Calculated properties

bismuth cluster (n = 3) on a bare AlN(10-10) substrate, most stable horizontal arrangement
functional: r2SCAN+rVV10
shortest Bi-Bi distance in the cluster: 3.02 angstrom
nearest-neighbour distance to surface N: 2.25 angstrom
sum of the Bader charges of the cluster atoms: -0.11 e
μ_spin(cluster), Hirshfeld: 0.6 μB
energy to detach the cluster from the support with its shape held frozen (positive if bound): 4.15 eV